A Zn atom (bonded to 5 O; 3.53 Å from the defect) at interstitial H (charge -1; as a hydroxyl; nearest metals In at 2.3 Å, Zn at 2.4 Å, Zn at 2.5 Å, Zn at 2.5 Å and Zn at 2.6 Å) in amorphous In-Zn oxide (In:Zn = 1:5) was studied in HSE06 on r2SCAN geometries (remark: such values missed their lab check; a learned potential made the glass; metals trap two of the electrons, and in HSE06 such forms are almost never as stable as charge +1; the sign means little, as η is near 1), where its ⁶⁷Zn quadrupolar coupling constant C_Q equals -22.5 MHz.
A Ga atom (neighbours O at 1.86, 1.88 and 1.90 Å; H at 1.56 Å; nearest metal Ga at 2.90 Å; 1.56 Å from the defect) at an O vacancy holding two H (charge 0; as two H on metals; the missing O was bonded to 3 Ga; nearest metals Ga at 1.7 Å, Ga at 1.9 Å, Ga at 2.1 Å, Ga at 2.9 Å and Ga at 3.2 Å) in amorphous Ga2O3 was studied in r2SCAN (remark: not checked against measurements; a learned potential made the glass; with the core hole its sign may differ), where its initial-state Ga 1s binding energy relative to the average for gallium in the defect-free film equals 0.64 eV and its initial-state chemical shift of the Ga 1s XPS binding energy from the same atom's defect-free value equals -0.02 eV.
A Ga atom (bonded to 4 O at 1.81 to 1.89 Å) in a-InGaZnO4 (cooling rate 3 K/ps) (melt-quench model no. 4, without defects) was studied in r2SCAN (remark: such values missed their lab check; a learned potential made the glass), where its ⁷¹Ga quadrupole coupling constant (C_Q) equals 14.5 MHz and its η (EFG) equals 0.87.
Within transition-state theory on rev-vdW-DF2//r2SCAN+rVV10, the reaction O-[C5H13O2Si]* + Hf(NMe2)4 → O-Hf(NMe2)3* + [C5H13O2Si]NMe2* (Hf(NMe2)4 = tetrakis(dimethylamido)hafnium) at a full inhibitor layer of trimethoxy(propyl)silane (bound by Si(nPr)(OMe)3 + H* → SiC5H13O2* + CH4O; 2.3 per nm²), less one molecule per cell, on hydroxylated ZrO2(-111) in the monoclinic phase, with 4.5 bridging OH/nm² (10 Pa gas pressure, 1.33 nm² cell) (remark: not checked against measurements; from a constrained structure, not a true saddle; the product can fall back, so it assumes a further step that takes 1 s; the true top may be higher; with estimated vibrations) is found to have a log10 of the site-normalised net rate (s⁻¹) at 150 °C, parallel reactions not considered of -25.0, a log10 of the site-normalised net rate (s⁻¹) at 250 °C, parallel reactions not considered of -24.3 and a log10 of the site-normalised net rate (s⁻¹) at 350 °C, parallel reactions not considered of -23.8.
Within optB88-vdW//rev-vdW-DF2, tetragonal ZnBr2 (zinc(II) bromide) (I41/acd) (remark: not checked against measurements) is found to have a Δ_fH at T = 298 K, harmonic, referenced to Zn(s) + Br2(g) at p(Br2) = 1 bar of -1.140 eV atom⁻¹.
Ti(CH3NCH2) adsorbed on Al-terminated γ-TiAl(110) was studied in rev-vdW-DF2, where its shortest Ti(adsorbate)–Ti(surface) bond length equals 2.45 Å, its shortest interfacial Ti–Al bond, adsorbate Ti to surface Al equals 2.66 Å, its shortest interfacial C–Al bond, adsorbate C to surface Al equals 2.21 Å, its shortest interfacial N–Al bond, adsorbate N to surface Al equals 1.96 Å, its d_Ti–C of the adsorbed species equals 2.22 Å and its length of the longest C-H bond within the adsorbed species equals 1.11 Å.
Within PBEsol + defect scattering theory, Pd substituting for Ti (PdTi) in orthorhombic TiSi2 (titanium disilicide) (Fddd) (axes labelled so that c > b > a) (remark: not checked against measurements) is found to have a Tr(Δρ_0)/(3c) (c → 0) of 39.0 μΩ cm per at.%.
Within vdW-DF2, RuCpEt(CO)2 adsorbed on bare Ru(0001) (associative (non-dissociative) adsorption at 0.99 nm⁻²) (remark: the same calculation in r2SCAN+rVV10 missed its lab check; at best metastable, as a reacted form is lower in r2SCAN+rVV10) is found to have an energy of adsorption, negative when adsorption is favorable of -1.11 eV.
the gas-phase reaction Mo(NtBu)2(OiPr)2 → Mo(NtBu)2H(OiPr) + Me2CO was studied in PBE0-D3(BJ) (remark: not checked against measurements), where its ΔH_298K for the reaction equals 144.0 kJ mol⁻¹ and its reaction entropy at 298 K and 1 bar equals 199 J/(mol K).
one Ti atom filling a single Ta vacancy 4.2 Å beneath the Si-terminated (10-12) facet of TaSi2 was studied in rev-vdW-DF2, where its Δz of Ti from the topmost clean-surface atoms (positive outward) equals -4.16 Å, its Ti displacement from the ideal lattice site equals 0.01 Å, its nearest-neighbor Ti–Si distance equals 2.58 Å, its Bader charge of the titanium atom equals 1.13 e and its largest shift in a host atom's position equals 0.05 Å.
benzotriazole adsorbed on bare CoSi2(111), ending in a Si-Co-Si trilayer (associative (non-dissociative) adsorption at 0.91 nm⁻²) was studied in rev-vdW-DF2 (remark: not checked against measurements), where its energy of adsorption, negative when adsorption is favorable equals -1.24 eV.
Within B3LYP-D4/C-PCM, the wet-chemical oxidation of the Ge-H bond in a Ge(SiH3)3-H cluster representing SiGe by aqueous HO2⁻ (3 additional explicit water molecules, 1 M etchant, single-step oxidation) (remark: this method missed its lab check; ωB97M-V's barriers for Ge and SiGe are far above those from measured etch rates) is found to have a free energy rise between the two structures that determine the ωB97M-V barrier (25 °C) of 96.8 kJ mol⁻¹.
SOCl2 on clean Si(100)-p(2×2) with buckled dimers (coverage 0.85 per nm², reacted: split into SO (on Si) and 2 × Cl (on Si), 2 S-Cl bonds opened) was studied in RPBE-D3//r2SCAN+rVV10 (remark: the same calculation in r2SCAN+rVV10 missed its lab check; other products may be lower), where its energy of reactive adsorption from the gas phase, negative for exothermic adsorption equals -5.95 eV.
A C atom (bonded to H and 2 C, and to Ni of the surface) of intact adsorbed MgCp2 on bare NiAl(110) surface (surface coverage 1.08 nm⁻²) was studied in PBEsol ΔSCF on r2SCAN+rVV10 geometries (remark: its lab check passed, but had no case like this; partly dissociated, with a bond stretched by over 18%), where its binding energy of the C 1s photoemission line (zero at the Fermi level, calibrated using one measured line) equals 284.14 eV.
Within ωB97M-V/C-PCM//B3LYP-D4, the aqueous cleavage of the Ge-Ge bond of GeF3-GeH3 (a cluster model of germanium) by F⁻ (3 further explicit waters, etchant at 1 mol/L, associative path) (remark: this method missed its lab check; in ωB97M-V/SMD it lies below a neighboring minimum, so is no barrier from that side) is found to have a ΔG‡ of TS4 measured from the separated reactants at 25 °C (step with 2 H transfers) of 97.7 kJ mol⁻¹.
the gas-phase dissociative ionization e⁻ + SnH(NH2) → Sn(NH2) + H⁺ + 2 e⁻ was studied in ωB97M-V//ωB97X-D3(BJ) (remark: not checked against measurements), where its thermodynamic energy threshold E_thr at 0 K equals 16.15 eV.
Within r2SCAN on r2SCAN+rVV10 geometries, a surface Al atom (bonded to 2 O and F, and to Cl of the adsorbate; 1.6 Å below the adsorbate-free surface's top heavy atom) beside reacted BCl3 (split into BCl2 (on O) and Cl (on Al)) on amorphous Al2O3 with 7.2 F per nm² (coverage 0.90 per nm²) (remark: one small patch, and a learned potential made the glass; the surface is metastable, as it has a lower form; other products may be lower) is found to have a Bader charge on Al in the ground state of 2.47 e and a Bader charge on Al in the core-hole state, including the charge of the hole of 2.87 e.
Within ωB97M-V//ωB97X-D3(BJ), the gas-phase dissociative electron attachment e⁻ + CClBrI → CClI + Br⁻ (remark: not checked against measurements) is found to have a thermodynamic energy threshold E_thr at 0 K of -0.93 eV.
the gas-phase reaction Zn(dmae)2 → Zn(dmae) + dmae (dmae: 2-dimethylaminoethoxo) was studied in CCSD(T)//PBE0-D3(BJ) (remark: not checked against measurements), where its DH_298 (bond dissociation enthalpy) equals 443.1 kJ mol⁻¹.
Within r2SCAN, an In atom (neighbours O at 2.07, 2.09, 2.18 and 2.31 Å; H at 1.91 Å; nearest metal In at 3.33 Å; 1.91 Å from the defect) at interstitial H (charge -1; as H on metal; nearest metals In at 1.9 Å, In at 2.0 Å, Ga at 2.8 Å, In at 3.0 Å and In at 3.1 Å) in amorphous In-Ga-Zn oxide (In:Ga:Zn = 4:1:1) (remark: not checked against measurements; a learned potential made the glass; usually not the lowest form at this charge; without the cell's charged background, about 0.2 eV higher per unit of positive charge; with the core hole its sign may differ) is found to have an initial-state In 1s binding energy relative to the average for indium in the defect-free film of -0.06 eV and an initial-state chemical shift of the In 1s XPS binding energy from the same atom's defect-free value of -0.28 eV.
Within r2SCAN+rVV10, single Ir atom on unsupported 1H-phase MoS2 monolayer with one substitutional O at an upper-face S site (adsorbed from above) (remark: this method missed its lab check) is found to have a height above the mid-plane of the sheet of 2.69 Å.
Within LDA, rutile-type TiO2 with 2 substitutional Al on the Ti sublattice and 1 vacancy on the O sublattice per 8-formula-unit cell (most stable candidate in the search, -1% biaxially strained (001) layer with Cm symmetry, rutile prototype axes with b ≥ a) (remark: not checked against measurements; undoped rutile TiO2 comes out much too soft; includes local shifts around the defects) is found to have an average polar displacement of Ti along a of 0.029 Å, a mean Ti polar displacement ⟨u_b⟩ of 0.029 Å, a mean Ti polar displacement ⟨u_c⟩ of 0.042 Å and a point-charge polarization with formal ionic charges of 10.7 μC/cm².
An H atom (of a hydroxyl; nearest O at 0.993 and 1.68 Å; its O has Ga at 1.96 Å (which has 5 O), In at 2.26 Å (6 O)) at interstitial H (charge -1; as a hydroxyl; nearest metals Ga at 2.6 Å, In at 2.7 Å, In at 2.8 Å, In at 2.9 Å and Zn at 2.9 Å) in amorphous In-Ga-Zn oxide (In:Ga:Zn = 1:4:1) was studied in r2SCAN (remark: such values missed their lab check, which had only other elements; a learned potential made the glass; metals trap two of the electrons, and in HSE06 such forms are almost never as stable as charge +1; includes a lasting rearrangement of the glass), where its C_Q (e²qQ/h) of ²H equals 0.205 MHz and its η (EFG) equals 0.04.
Within HSE06, Mn on Y's site in cubic Y2O3 (in its lowest form at each charge) (remark: the supercell may bias an open shell's anisotropy; not checked against measurements) is found to have a minimum principal component of the elastic dipole tensor, charge state +1, Fermi level at the valence band maximum (positive for expansion) of -17.9 eV, an intermediate principal component of the defect elastic dipole in charge state +1, Fermi energy at the valence-band maximum, positive for a defect that expands the host of -17.9 eV and a largest principal elastic dipole component, q = +1, Fermi level referenced to and set at the VBM (positive sign for lattice dilation) of -14.0 eV.
the elementary step CH3CCHC* + * → CH2CCHC* + H* on Co(0001) was studied in harmonic transition-state theory on rev-vdW-DF2 (remark: this method missed its lab check on barriers), where its log10 k_fwd (s⁻¹) at 200 °C equals 9.3, its log10 k_fwd (s⁻¹) at 300 °C equals 9.9, its log10 k_fwd (s⁻¹) at 400 °C equals 10.3 and its base-10 logarithm of the per-site reverse rate constant in s⁻¹ at 300 °C and unit coverages equals 9.0.
the gas-phase dissociative electron attachment e⁻ + SiH4 → SiH3⁻ + H was studied in B2GP-PLYP-D3(BJ)//ωB97X-D3(BJ) (remark: not checked against measurements), where its thermodynamic energy threshold E_thr at 0 K equals 2.57 eV.
Within RPBE//rev-vdW-DF2, the dissociation of adsorbed Si2H6 into adsorbed SiH3SiH2 and H on Si-precovered Mo(110) (10.7 Si atoms per nm²) (cell cross-section 1.12 nm^2) (remark: the reactant is unbound in this method, so this means little) is found to have an E_a from the adsorbed reactant of 0.27 eV.
the gas-phase reaction GeH3Cl → GeH2 + HCl was studied in CCSD(T)//PBE0-D3(BJ) (remark: not checked against measurements), where its ΔH_298K for the reaction equals 208.7 kJ mol⁻¹.
Within r2SCAN+rVV10, EtI adsorbed on hydroxylated anatase TiO2(001), with 4.7 terminal OH per nm² (associative (non-dissociative) adsorption at 0.78 nm⁻²) (remark: the real surface's reconstruction is left out) is found to have a surface deformation energy of 0.06 eV, an adsorbate deformation energy of 0.00 eV, an E_int between the deformed adsorbate and surface of -0.60 eV and a dispersion component of the adsorption energy from the nonlocal correlation functional of -0.29 eV.
The reaction O-H* + Hf(NMe2)4 → O-Hf(NMe2)3* + HNMe2 (Hf(NMe2)4 = tetrakis(dimethylamido)hafnium) at a full inhibitor layer of acetic acid (bound by AcOH + OH* → C2H3O2* + H2O; 0.7 per nm²) on methylated a-SiO2 (SiOCH model) with 2.8 Si-CH3 and 1.4 OH per nm² (simulation cell cross-section 1.45 nm²) was studied in rev-vdW-DF2//r2SCAN+rVV10 (remark: not checked against measurements; one patch of a glass that a learned potential made; the slab may have a lower form), where its reaction energy from the separated reactants to the adsorbed products equals -1.33 eV and its E(separated products) − E(separated reactants) equals -0.70 eV.
A Si vacancy (VSi) in 4H-carborundum (P63mc) (4H polytype, charge -1, spin 3/2, on the hexagonal site of Si, about C3v symmetry, nucleus: Si with 4 C at 1.89 Å, 4.66 Å from the atom with the most spin, mean of 3 alike) was studied in r2SCAN on HSE06 geometries, where its Voronoi spin population of the atom equals 0.005 electrons.
the gas-phase dissociative electron attachment e⁻ + MoCp2H → MoCp2⁻ + H was studied in r2SCAN-D4//ωB97X-D3(BJ) (remark: not checked against measurements), where its thermodynamic energy threshold E_thr at 0 K equals 2.16 eV.